{"compound": "Ca₂CoRh₂Ir₂B₄", "space_group": "Fmmm, #69", "method": "DFT (r2SCAN)", "magnitude of the Ir quadrupole coupling constant [MHz]": 339, "frequency of the uppermost Ir NQR line [MHz]": 171}
{"compound": "Mg₂Au₂Zn", "space_group": "P4/mbm, #127", "method": "DFT (r2SCAN)", "magnitude of the Au quadrupole coupling constant [MHz]": 86.4, "frequency of the uppermost Au NQR line [MHz]": 43.9}
{"compound": "La2Rh3IrGe4", "space_group": "P-4m2", "method": "DFT (r2SCAN)", "magnitude of the Ir quadrupole coupling constant [MHz]": 132, "frequency of the uppermost Ir NQR line [MHz]": 66.1}
{"compound": "Zr₃IrPtAuZn₃", "space_group": "P-6, #174", "method": "DFT (r2SCAN)", "magnitude of the Ir quadrupole coupling constant [MHz]": 779, "frequency of the uppermost Ir NQR line [MHz]": 390, "V_zz(Pt) [×10²¹ V/m²]": 35.1, "Pt quadrupolar asymmetry parameter η_Q": 0.00, "V_zz(Au) [×10²¹ V/m²]": 20.9, "Au quadrupolar asymmetry parameter η_Q": 0.00}
{"compound": "Y₂HfInN", "space_group": "P4/mmm, #123", "method": "DFT (r2SCAN)", "magnitude of the N quadrupole coupling constant [MHz]": 1.10, "frequency of the uppermost N NQR line [MHz]": 0.824}
{"compound": "Ca2Pt3AuGe4", "space_group": "P-4m2", "method": "DFT (r2SCAN)", "magnitude of the Au quadrupole coupling constant [MHz]": 89.5, "frequency of the uppermost Au NQR line [MHz]": 44.8}
{"compound": "Hf₅ZnIn₃", "space_group": "P6₃/mcm, #193", "method": "DFT (r2SCAN)", "magnitude of the In quadrupole coupling constant [MHz]": 134, "frequency of the uppermost In NQR line [MHz]": 20.9}
{"compound": "SrIrZn₂", "space_group": "Cmcm, #63", "method": "DFT (r2SCAN)", "magnitude of the Ir quadrupole coupling constant [MHz]": 186, "frequency of the uppermost Ir NQR line [MHz]": 93.5}